Simulation summary

Formula, Space group, System, Method, Remark, Result
hexagonal LiS, No. 194, "ε_biax = +4.5% in the (0001) plane, all other strains zero", DFT-HSE06, -, calculated Eg^dir 2.568 eV; direction-averaged hole mass mh (harmonic mean) 0.882 m_e; strain energy 19.14 meV/atom; average of the two in-plane principal stresses (tension taken as positive) 3.881 GPa
In4SnTe4, Pa-3, -, DFT (LDA), without LO-TO splitting, highest optical phonon frequency at Γ 193 1/cm
trigonal AlIn5P6, No. 157, -, DFT-PBEsol, -, cell volume per atom 24.5 Å³/atom
orthorhombic Y4PtGa3, No. 44, P = 2 GPa, DFT-PBEsol, -, cell volume per atom 22.2 Å³/atom
tetragonal CrPt6Tl, No. 123, -, SevenNet-l3i5 (machine-learned potential), -, E_f -0.19 eV atom⁻¹
triclinic Si6CSn4Ge, No. 1, "ε_biax = -1.5% in the (010) plane, all other strains zero", DFT-PBEsol, -, D(E) averaged from about 0.4 eV below to about 0.4 eV above EF 0.110 states/eV per atom; strain energy 5.993 meV/atom; average of the two in-plane principal stresses (tension taken as positive) -2.955 GPa
trigonal Sb3Ga3N5As, No. 156, P = 2 GPa, r2SCAN+D3(BJ), -, change in cell volume -4.632 %
rhombohedral AgIn2F7, No. 166, -, DFT-PBEsol, doubtful: two programs disagree under PBEsol, calculated electronic band gap 0.55 eV
RaAgSF, P4/nmm, "+3% uniaxial strain along [001], other dimensions held", DFT-HSE06, -, me* 0.29 m_e
rhombohedral Be2Zn5S7, No. 160, +3% (0001) biaxial strain, DFT-PBEsol, -, direction-averaged hole mass mh (harmonic mean) 0.517 m_e; strain energy 15.15 meV/atom; average of the two in-plane principal stresses (tension taken as positive) 4.516 GPa
monoclinic SbGaS2Se, No. 8, -, DFT-r2SCAN, -, E_f -0.43 eV atom⁻¹
tetragonal CuAlSiTe4, No. 82, -3% (001) biaxial strain, PET-OMAD-S (machine-learned potential), -, cell volume per atom 27.7 Å³/atom